First-principles data

tetradymite-type Sb₂SeTe₂ (R3̄m), Ge atom occupying a Te lattice site, substituted fraction x = 1/14
functional: LAK
remark: doubtful: the k-points may have missed a band edge, or a crossing of bands
calculated HOMO-LUMO gap: 0.075 eV

Cd₂Hg₃ZnSe₆ (P3m1), neutral Li interstitial, 36 atoms/cell
functional: r2SCAN+D3(BJ)
calculated HOMO-LUMO gap: 0.000 eV

InGa₄NAs₄ (R3m), neutral N monovacancy, 40 atoms/cell
functional: DFT-LDA
calculated HOMO-LUMO gap: 0.000 eV

In₅Al₃As₈ (Cm), neutral As monovacancy (site 5 of 8), 32 atoms/cell
functional: r2SCAN meta-GGA
calculated HOMO-LUMO gap: 0.000 eV

In₂Ga₂PSb₃ (Amm2)
functional: HSE06 hybrid DFT
calculated HOMO-LUMO gap: 0.032 eV

KAgF4 (I4/mcm)
functional: r2SCAN+D4
calculated HOMO-LUMO gap: 2.186 eV

Ag₂In₂STe₃ (C2), Bi atom occupying a S lattice site, substituted fraction x = 1/4
functional: r2SCAN meta-GGA
calculated HOMO-LUMO gap: 0.000 eV

Hg₅Zn₂Se₂Te₅ (Cm)
functional: rMS-RPBEl
calculated HOMO-LUMO gap: 0.000 eV

Sn3Ge3Se5Te (Cm)
functional: r2SCAN meta-GGA
calculated HOMO-LUMO gap: 0.185 eV

InGa₆AlSb₈ (P1), neutral Sb monovacancy (site 7 of 8), 32 atoms/cell
functional: r2SCAN meta-GGA
calculated HOMO-LUMO gap: 0.000 eV

In₈P₇Sb (R3m), neutral In monovacancy (site 7 of 8), 48 atoms/cell
functional: r2SCAN meta-GGA
calculated HOMO-LUMO gap: 0.000 eV

WO₃ (tungsten(VI) oxide) (P4̄2₁m), Fe atom occupying a W lattice site, substituted fraction x = 1/8
functional: DD-r2SCANH
calculated HOMO-LUMO gap: 1.536 eV
net μ_spin per cell: 4 μB
highest spin magnetic moment among all atomic sites: 1.792 μB

Cu2CdSnTe4 (I-42m), Ir substituting for Cd, 1 in 4
functional: r2SCAN meta-GGA
remark: doubtful: the moment doesn't fit the electron count, so bands are partly filled on this k-mesh
calculated HOMO-LUMO gap: 0.000 eV

MgHg₄STe₄ (Imm2), neutral S monovacancy, 50 atoms/cell
functional: DFT-LDA
calculated HOMO-LUMO gap: 0.093 eV

In₂AlBAs₄ (Amm2)
functional: DFT-LDA
calculated HOMO-LUMO gap: 0.000 eV

MgAu2O4 (C2/c), neutral Au vacancy, 28-atom cell
functional: r2SCAN meta-GGA
calculated HOMO-LUMO gap: 0.124 eV